First-principles data

We ran LDA on ZrTe2 in P-3m1 and found that its electronic DOS in a window of about ±0.2 eV centered on the Fermi energy is 0.345 states/eV per atom and its ⟨vF⟩ is 5.348 10⁵ m/s.
We ran optB86b-vdW on a 2D sheet of ordered W0.5Mo0.5Te2 in Pmn2_1 (1L) and found that its WF is 4.60 eV.